Simulation summary

| Compound | Symmetry | System | Method | Remark | Result |
|---|---|---|---|---|---|
| clean (001) surface of GaAs in the c(4×4)β structure | - | reaction HCl(g) → Cl* + H* (dissociative adsorption) at the two atoms of one dimer (bare As and bare As), the dimer is the middle one of its block, 1.28 nm² cell | transition-state theory on HSE06-D3(BJ)//r2SCAN+rVV10 | r2SCAN+rVV10 missed its lab check on barriers | log10 of the reaction rate per free site in s⁻¹ from the gas at 1 Torr and 400 °C -2.4; log10 of the reaction rate per free site in s⁻¹ from the gas at 1 Torr and 550 °C -1.4; log10 of the reaction rate per free site in s⁻¹ from the gas at 1 Torr and 700 °C -0.6; common logarithm of the rate constant in s⁻¹ for the adsorbed reactant to cross the barrier at 400 °C 4.9 |
| gas-phase reaction Nb(iBu)Cl4 → NbCl4 + iBu | - | - | ωB97M(2)//PBE0-D3(BJ) | not checked against measurements | bond dissociation enthalpy, ΔH_298 167.5 kJ/mol |
| clean (111) surface of iridium | - | Al atom (bonded to 2 C and Cl, and to 3 Ir of the surface) of intact adsorbed AlMe2Cl, coverage 0.98 per nm² | PBEsol ΔSCF on r2SCAN+rVV10 geometries | not checked against measurements; partly dissociated, with a bond stretched by over 18% | Al 2p3/2 binding energy plus the adsorbate-free surface's work function, minus the 2p3/2 binding energy of Al bonded to 2 C and Cl in gaseous AlMe2Cl -1.86 eV |
| reaction of adsorbed H2 with adsorbed O to give adsorbed OH and adsorbed H on Ru(0001) pre-covered with 11.8 O atoms per nm² | - | 1.02 nm² cell | harmonic transition-state theory on optB88-vdW//rev-vdW-DF2 | the same calculation in rev-vdW-DF2 missed its lab check on clean surfaces' barriers | log10 kb (s⁻¹ per site, unit coverages) at 300 °C 0.8 |
| layered hexagonal (held flat) ZnO with Mg on 33.3% of the cation sites | - | clamped to the wurtzite phase's (0001) plane at -1% biaxial strain, one quasi-random Zn32Mg16O48 cell | GGA-PBEsol | not checked against measurements | energy relative to the wurtzite film 253.3 meV per formula unit |
| the gas-phase dissociation ZnMe(vinyl) → Zn(vinyl) + CH3 | - | - | r2SCAN-D4//ωB97X-D3(BJ) | not checked against measurements | bond dissociation energy at 0 K 2.97 eV |
| gas-phase ion-pair formation e⁻ + BCl2(OiPr) → BCl2⁻ + OiPr⁺ (rearranged) + e⁻ | - | - | r2SCAN-D4//ωB97X-D3(BJ) | not checked against measurements | 0 K thermochemical limit for the reaction 10.14 eV |
| tetragonal niobium trialuminide (NbAl3) | #139 | D022 structure, in tension along [110], other stresses relaxed | r²SCAN | - | transverse strain ε_[001] under an applied tensile strain of 1% -0.2 %; transverse strain ε_[001] under an applied tensile strain of 2.5% -0.4 %; transverse strain ε_[001] under an applied tensile strain of 5% -0.8 %; transverse strain ε_[001] under an applied tensile strain of 7.5% -1.2 %; transverse strain ε_[001] under an applied tensile strain of 10% -1.7 %; transverse strain ε_[001] under an applied tensile strain of 12.5% -2.1 % |
| pair of neutral K and La atoms in vacuum | - | lowest electronic state found, head-on collision, by centre-of-mass energy | scalar-relativistic LDA | not checked against measurements | r_min at 1 eV 2.309 angstrom; r_min at 3 eV 2.094 angstrom; r_min at 10 eV 1.794 angstrom; r_min at 30 eV 1.479 angstrom; r_min at 100 eV 1.144 angstrom; r_min at 300 eV 0.861 angstrom |
| B2 ruthenium monosilicide | - | - | r²SCAN | not checked against measurements | ρ₀λ figure of merit in the constant-mean-free-path approximation 17.6 ×10⁻¹⁶ Ω m² |
| SiH2(NHtBu)2 adsorbed on hydroxylated monoclinic ZrO2(-111), with 4.5 bridging OH per nm² | - | coverage 0.75 per nm², intact | RPBE-D3//r2SCAN+rVV10 | not checked against measurements; a bond of the surface opens | energy of adsorption, negative when adsorption is favorable -1.51 eV |
| monoclinic hafnium oxide | #14 | Hf-site Ti, charge +1, spin 1/2, about C1 symmetry, nucleus: O with 3 Hf at 2.05 to 2.12 Å, 2.73 Å from the atom with the most spin | PBEsol on HSE06 geometries | - | isotropic hyperfine interaction with the oxygen-17 nucleus -2.03 MHz; uniaxial hyperfine constant b of the oxygen-17 nucleus (A∥ = a + 2b) -7.48 MHz; ¹⁷O nuclear quadrupole coupling e²Qq/h -0.59 MHz; Voronoi spin population of the atom 0.046 electrons |